Computed values

PBEsol predicts that Ba2TiGeO6 in Fm-3m has a calculated band gap of 2.67 eV.

optB88-vdW gives VNb2 in P-3m1 (remark: doubtful) a mean Fermi velocity of 2.908 10⁵ m/s.